Calculated properties

crystal, system, functional, average rhodium–carbon bond length [Å], nearest C–H distance between neighboring molecules [Å], smallest intermolecular H–H separation [Å], smallest intermolecular C–C separation [Å], nearest Rh–C distance between neighboring molecules [Å]
solid Rh(C6H10)(C5H5) (C6H10 has SMILES C=CCCC=C), "molecular crystal, space group Pc, 2 formula units per primitive cell, hypothetical packing copied from the Co analogue, an ordered model of a disordered crystal", rev-vdW-DF2, 2.198, 2.65, 2.11, 3.54, 3.91